DFT results

reaction SiI3* → SiI2* + I* on Si-terminated ZrSi2(021) (axes c < a < b) by harmonic transition-state theory on optB88-vdW//rev-vdW-DF2 (remark: the same calculation in rev-vdW-DF2 missed its lab check on barriers; no saddle, as the path falls straight to the products) → log10 of the forward rate constant in s⁻¹ at 200 °C 12.6, log10 of the forward rate constant in s⁻¹ at 300 °C 12.6, log10 of the forward rate constant in s⁻¹ at 400 °C 12.6, log10 of the site-normalized backward rate constant in s⁻¹ at unit coverages, 300 °C 5.2
amorphous SiO2 with an amorphous Al2O3 overlayer, Si atom (bonded to 3 O at 1.61 to 1.72 Å; 1.4 Å from the defect's centre; 6.5 Å into the amorphous SiO2 from the interface) at an O vacancy (charge 0; 5.9 Å into the amorphous SiO2 from the interface) in a stack by r2SCAN ΔSCF on HSE06 geometries (remark: atoms' shifts narrowly missed their lab check; one small model of the interface; the frozen core made Si's shifts 12% too large in test molecules) → E_B − ⟨E_B⟩ for Si 2p (average taken inside the amorphous SiO2 without the defect) -0.55 eV
SiF2 on Ru(0001) with one hcp-hollow O per four surface Ru atoms in a (2×2) arrangement, undissociated, 0.99 molecules/nm² by vdW-DF2 (remark: not checked against measurements; a bond of the surface opens) → energy of adsorption, negative when adsorption is favorable -2.04 eV
gas-phase dissociative electron attachment e⁻ + Zn(iBu) → Zn + iBu⁻ by PBE0-D3(BJ)//ωB97X-D3(BJ) (remark: not checked against measurements) → 0 K thermochemical threshold energy 0.63 eV
bare Cu(111) surface relative to amorphous HfO2 with 6.7 OH nm⁻², initial uptake of HfCl4 after the inhibitor (dimethylamino)trimethylsilane (100 Pa; a layer with a one-molecule gap in each cell wherever it stays), at 10 Pa precursor by transition-state theory on rev-vdW-DF2//r2SCAN+rVV10 (no better than guessing on published processes) (remark: this method missed its lab check on sticking probabilities; first steps on ideal surfaces, not a film's selectivity; one patch of a glass that a learned potential made; the limits are for a further step that takes 1 s or no time; this approach missed its lab check on selectivity; uptake on HfO2 may be too high) → lower limit of log10 of the uptake-rate ratio Cu(111)/HfO2 at 150 °C -8.8, lower limit of log10 of the uptake-rate ratio Cu(111)/HfO2 at 250 °C -10.2, orders of magnitude by which uptake on Cu(111) is faster than on HfO2 at 150 °C, upper limit 0.0, orders of magnitude by which uptake on Cu(111) is faster than on HfO2 at 250 °C, upper limit 0.0
the reaction BHCl2* → BHCl* + Cl* on Ni(111) by r2SCAN+rVV10//rev-vdW-DF2 (remark: not checked against measurements) → reaction energy for separately adsorbed reactants and products -0.62 eV
AlH(CH3)2I(a) → Al(CH3)2I(a) + H(a) on the Al-terminated (110) face of Al3Ti by RPBE//rev-vdW-DF2 (remark: a bond is so stretched that an adsorbate may be little more than its pieces) → E_a from the adsorbed reactant 0.13 eV
gaseous BH(PH3), name: hydrido(phosphine)boron by ωB97M-V//ωB97X-D3(BJ) → singlet energy relative to the triplet (without ZPE) 0.25 eV